Al3Ni2 in I4/mmm; r2SCAN; electronic density of states near the Fermi level (within about 0.2 eV): 0.248 states/eV per atom
C20H8Se2 in P21/c; HSE06+D3; average volume per atom: 11.3 Å3/atom
C4H4GaI3N2 in P-1, -2.4% biaxial strain in the (010) plane; HSE06+D3(BJ) (remark: doubtful); directionally averaged hole effective mass (harmonic mean): 1.702 m0
In2Ni5 in Cccm, -3% equibiaxial strain in (001); PET-OMat-S (machine-learned potential); average volume per atom: 13.3 Å3/atom
ordered SrCoGe0.5Si0.5 in P4mm, with the lattice vectors of Sr2Rh2GeSi; vdW-DF2; electronic density of states near the Fermi level (within about 0.2 eV): 1.024 states/eV per atom
BLiSe2 in I-42d, uniaxially strained by -1.5% along [001], zero transverse strain; r2SCAN; directionally averaged hole effective mass (harmonic mean): 0.387 m0; optical transition energy (median): 6.425 eV; strain-induced change in total energy: 1.092 meV/atom; uniaxial stress (tension positive): -1.176 GPa
Cu2SSe3SiZn in Cc; PBEsol; directionally averaged hole effective mass (harmonic mean): 0.292 m0; E − E(Cm order, 67% unlike pairs): 2.614 meV/atom
GePbPt10 in Pmmm, with the lattice vectors of Pt10SnPb; r2SCAN; mean NN distance: 2.782 angstrom; Ge-site bond length averaged over the 12 nearest neighbours: 2.779 angstrom
BiMoN2 in R-3m; PBEsol; average volume per atom: 13.4 Å3/atom
Pb2Te3 in P1; WC; calculated minimum direct energy gap: 0.690 eV
FeZn5 in Cmmm, with the lattice vectors of FeNi5; PBEsol; electronic density of states near the Fermi level (within about 0.2 eV): 0.370 states/eV per atom; spin polarisation near the Fermi level: -26.84 %; largest local spin magnetic moment μ_spin: 1.422 Bohr magnetons
Rh2Cu3 in R-3m; HSE06; single-crystal elastic constant C33: 285.1 GPa; single-crystal elastic constant C44: 62.12 GPa; Hill-averaged Poisson ratio: 0.301; longitudinal sound speed in the polycrystalline material: 5.283 km s⁻¹; transverse sound velocity v_t of the polycrystalline aggregate: 2.817 km s⁻¹; Debye temperature derived from elastic moduli: 401.1 K
C2Cl3N in P21/c, pressure: 1.5 GPa; rVV10; directionally averaged hole effective mass (harmonic mean): 2.552 m0
Mn3Al4 in Immm; MACE-MPA-0 (machine-learned potential); average volume per atom: 13.8 Å3/atom
KRuO3 in P21/c, +0.5% biaxial strain in the (001) plane; HSE06; average volume per atom: 20.3 Å3/atom
Tl2Te5 in C2/m; r2SCAN; ΔH_f: -0.16 eV/atom
lanthanum monobismuthide (LaBi) in P4/mmm, pressure: 4.5 GPa; r2SCAN; electronic density of states near the Fermi level (within about 0.2 eV): 0.379 states/eV per atom
Al2BaO7Sc2 in P63/m, pressure: 4.5 GPa; r2SCAN; directionally averaged hole effective mass (harmonic mean): 2.271 m0; G_VRH: 72.25 GPa; VRH Young's modulus: 188.6 GPa; single-crystal elastic constant C11: 257.4 GPa; single-crystal elastic constant C12: 126.7 GPa
FeInRh2 in Fm-3m; r2SCAN; net magnetization: 1.12 μB per atom
CaIn7Ir2 in I4/mmm; HSE06; single-crystal elastic constant C33: 89.52 GPa; single-crystal elastic constant C44: 33.42 GPa; Hill-averaged Poisson ratio: 0.318; longitudinal sound speed in the polycrystalline material: 3.578 km s⁻¹; transverse sound velocity v_t of the polycrystalline aggregate: 1.850 km s⁻¹; Debye temperature derived from elastic moduli: 217.4 K
ordered CuSn0.5Si0.5P2 in Ama2; N12 (remark: doubtful: the average over energy may be far from the value at the Fermi level itself, and can even change the other way); electronic density of states near the Fermi level (within about 0.4 eV): 0.351 states/eV per atom
Ge2SbScTe5 in P3m1, pressure: 3 GPa; r2SCAN; calculated minimum direct energy gap: 0.191 eV
Co2PtPd in P4/nmm; PBEsol+DMFT; largest persistent d-electron local moment in the paramagnet: 1.533 Bohr magnetons; largest unscreened (instantaneous) d-shell local moment: 1.870 Bohr magnetons; mass enhancement factor: 3.302
Hg2MgS3 in Cc, uniaxially strained by +2.4% along [010], zero transverse strain; HSE06; mean NN distance: 2.509 angstrom; minimum distance from S to its nearest neighbors: 2.470 angstrom; first-shell S bond distance (max.): 2.587 angstrom